PBE0-D3(BJ) predicts that gaseous HfH4 has a Hf-H distance (centre to ligand) of 1.832 Å, an intrinsic atomic orbital charge on the central Hf of 1.37 e and a Bader charge on the central Hf of 2.27 e.
r2SCAN + SOC gives CaNiGeH [P4/nmm] (cell and coordinates from the r²SCAN meta-GGA) a product ρλ of resistivity and mean free path (constant mean free path, along a) of 10.7 ×10⁻¹⁶ Ω m², a product ρλ of resistivity and mean free path (constant mean free path, along c) of 164 ×10⁻¹⁶ Ω m² and a product ρλ of resistivity and mean free path (constant mean free path, from the conductivity's mean over directions) of 15.6 ×10⁻¹⁶ Ω m².
r2SCAN+rVV10 gives SiH4 adsorbed on bare monoclinic HfO2(-111) (coverage 0.76 per nm², intact) (remark: at best metastable, as a reacted form is lower in r2SCAN+rVV10) a shortest bond from adsorbate H to surface Hf of 2.03 Å, a shortest bond from adsorbate Si to surface O of 1.73 Å and a largest change in Si-H bond length on adsorption of 0.169 Å.
rev-vdW-DF2//r2SCAN+rVV10 gives the reaction Mo(CO)6 → Mo(CO)5* + CO* at a full inhibitor layer of methanethiol (bound by MeSH → CH3S* + ½ H2; 8.1 per nm²) on clean tungsten (110) surface (1.48 nm² surface unit cell) (remark: not checked against measurements; a higher saddle may lie on the way; other bonds change too; the inhibitors move aside, over an unknown barrier; the top may be a constrained point on the way into the layer) a transition-state energy (relative to the separated reactants) of 2.93 eV and a shift of the transition-state energy by the inhibitor (inhibited less uninhibited surface, each at its best site) of 7.77 eV.
HSE06 ΔSCF on r2SCAN+rVV10 geometries predicts that a C atom (bonded to 3 H and C) of intact adsorbed EtSH on amorphous InGaZnO₄ with a surface OH density of 6.9 nm⁻² (surface coverage 0.86 nm⁻²) (remark: its lab check passed, but had no case like this; one small patch, and a learned potential made the glass; the surface is metastable, as it has a lower form) has a core-level C 1s binding energy (from the vacuum level of the adsorbate-free surface, calibrated to one measured line) of 290.51 eV.
ωB97M-V//ωB97X-D3(BJ) gives the gas-phase dissociative electron attachment e⁻ + BMe2(OAc) → BMe2⁻ + OAc (remark: not checked against measurements) a thermochemical threshold energy at 0 K of 5.78 eV.
HSE06 on r2SCAN geometries predicts that an In atom (bonded to 5 O; 3.57 Å from the defect) at interstitial H (charge -1; as a hydroxyl; nearest metals In at 2.4 Å, In at 2.5 Å, In at 2.9 Å, Ga at 2.9 Å and Ga at 3.3 Å) in amorphous In-Ga-Zn-O (In:Ga:Zn = 3:1:1) (remark: such values missed their lab check, which had only other elements; a learned potential made the glass; metals trap two of the electrons, and in HSE06 such forms are almost never as stable as charge +1) has a quadrupole coupling C_Q of ¹¹⁵In of 159 MHz.
r2SCAN on r2SCAN+rVV10 geometries predicts that the reaction Si-O + H2O → Si-OH + H-O of one molecule with one Si-O bond in amorphous MgSiO3 (at one 1.6 Å bond picked for a low transition state, with the attacked Si bonded to 4 O, and the leaving O to 1 Si and 3 Mg at angles of 116°, 118° and 139° to the bond) (remark: barely checked against measurements; a learned potential made the glass; other bonds change too; probably about 0.2 eV too low, to judge by coupled cluster on molecules; the search is unsure in glasses with a metal; the attacked bond doesn't fully break; counted from a lower form of the glass) has a transition-state energy (relative to the free gas and the empty glass) of 0.25 eV.
DFT (PBEsol) predicts that polar orthorhombic (Pca21) HfO2 with In on 6.25% of the cation sites and Ta on 6.25% of the cation sites (stress-free, one quasi-random Hf28In2Ta2O64 cell) (remark: not checked against measurements) has a mean optical permittivity of 5.20.
DFT (r2SCAN) gives hexagonal ZnO (P63mc) with Sb substituting for 2.78% of the Zn atoms (1.2×10²¹ cm⁻³) (periodic impurity array (q = 0), undoped r2SCAN latt. params., site sym. 3m, w/o SOC) (remark: not checked against measurements; another form is close in energy, and other methods may prefer it; one dopant per cell can't show mixed charge states) a number of free electrons per dopant of 1.
r2SCAN ΔSCF on r2SCAN+rVV10 geometries gives an O atom (bonded to C and Ti; one of 3 alike) of gaseous trimethoxo(pentamethylcyclopentadienyl)titanium (Ti(C5Me5)(OMe)3) (free molecule) a core-level O 1s binding energy (from the vacuum level, calibrated to one measured line) of 536.20 eV, a core-level O 1s binding-energy shift (relative to O bonded to 2 H in gaseous H2O) of -3.70 eV, an initial-state part of the O 1s shift (relative to O bonded to 2 H in gaseous H2O) of -0.87 eV and a final-state (screening) part of the O 1s shift (relative to O bonded to 2 H in gaseous H2O) of -2.83 eV.
scalar-relativistic MP2 predicts that the silicon–krypton neutral-atom pair in isolation (lowest-lying state found, central collision (b = 0), energy in the centre-of-mass frame) (remark: not checked against measurements) has a distance of closest approach (at 1000 eV) of 0.509 Å and a distance of closest approach (at 3000 eV) of 0.3319 Å.
r2SCAN on HSE06 geometries gives the Fe interstitial in diamond cubic elemental silicon (charge +1, spin 3/2, about C3v symmetry, nucleus: Si with 4 Si at 2.35 to 2.36 Å, 4.53 Å from the atom with the most spin, mean of 3 alike) a net spin on the atom (in its Voronoi cell) of 0.005 electrons.
r2SCAN+rVV10 on rescaled r2SCAN geometries gives the Br interstitial in molybdenum [Im3̄m] (HBr/H₂ atmosphere at 1 bar per gas, in the absence of compound formation) (remark: not checked against measurements; the small cell strains the interstitial, raising its energy) a log10 of the solubility in Br atoms per host atom (100 °C) of -127.6, a log10 of the solubility in Br atoms per host atom (400 °C) of -72.7 and a log10 of the solubility in Br atoms per host atom (800 °C) of -47.1.
r2SCAN+rVV10 predicts that the reaction phenol → C6H5O* + H* (by C-H scission) on bare Ru(0001) (1.01 nm² cell) has a C-H distance at the transition state (a bond that the reaction breaks) of 1.67 Å and a lower bound on the transition state's imaginary frequency of 890 cm-1.
r2SCAN+rVV10 predicts that Gd-doped antipolar orthorhombic Pbca Hf₀.₅Zr₀.₅O₂ with 6.25% Gd on the cation sites and 1.56% charge-compensating O vacancies on the O sites (+2% biaxial strain relative to the polar phase's (111) plane, lowest-energy orientation for this phase, one Hf₁₅Zr₁₅Gd₂O₆₃ SQS cell) has a volume per cation site of 34.49 Å³ and a mean in-plane stress (positive if tensile) of 7.0 GPa.
HSE06 on r2SCAN geometries gives an O atom (bonded to 2 In and 1 Zn at 1.88 to 2.14 Å) in amorphous In-Ga-Zn-O (In:Ga:Zn = 4:2:3) (no defects, quench #5) (remark: such values missed their lab check; a learned potential made the glass) a quadrupole coupling C_Q of ¹⁷O of 5.15 MHz.
DFT (r2SCAN) predicts that N on O's site in amorphous In-Ga-Zn oxide (In:Ga:Zn = 2:3:1) (at an O site originally bonded to Ga at 1.85 Å, Ga at 2.02 Å, In at 2.09 Å) (remark: a learned potential made the glass; not checked against measurements, and a related check on crystals missed; one site in one model; includes a lasting rearrangement of the glass) has a reaction energy of filling the O vacancy (negative if favourable) (from ½N2, charge 0 when empty and -1 when filled, Fermi level at the conduction band minimum) of 1.02 eV and a reaction energy of filling the O vacancy (negative if favourable) (from ½N2, charge +2 when empty and -1 when filled, Fermi level at the conduction band minimum) of 1.74 eV.
r2SCAN+rVV10 gives Sb-doped wurtzite GaN with Sb on 33.3% of cation sites (cell and ions relaxed to zero stress, single Ga₃₂Sb₁₆N₄₈ SQS cell) (remark: not checked against measurements) a longitudinal sound speed along c at open circuit of 4.91 km/s.
ωB97M-V//ωB97X-D3(BJ) predicts that InF₂Br⁺ → InF₂⁺ + Br (gas phase) (remark: not checked against measurements) has a dissociation energy at 0 K of 1.10 eV.
r2SCAN-D4//ωB97X-D3(BJ) gives the gas-phase dissociative electron attachment e⁻ + SiMe2(SH) → SiMe(SH) + CH3⁻ (remark: not checked against measurements) a thermochemical threshold energy at 0 K of 2.42 eV.
DFT (r2SCAN) predicts that an O₂ molecule at an interstitial site in amorphous InGaZnO with an In:Ga:Zn ratio of 5:1:6 (charge -1, as a superoxide ion, with O bonded to Zn at 2.09 Å, In at 2.27 Å, and O bonded to Zn at 2.05 Å, Zn at 2.10 Å) (remark: a learned potential made the glass) has a O-O bond length of 1.364 Å, a highest harmonic wavenumber of the defect's atoms, with the host held of 983 cm-1 and a mean Bader charge of that O of -0.48 e.
scalar-relativistic r2SCAN predicts that an isolated pair of neutral In and Sn atoms (lowest electronic state found) has an energy of the next electron configuration found above the lowest (2.4 Å apart) of 0.63 eV.
ωB97M-V without VV10//ωB97X-D3(BJ) gives gaseous Se(SiMe3)2 (name: bis(trimethylsilyl)selenium) (remark: not checked against measurements) a mean static electronic polarizability of 23.3 Å³.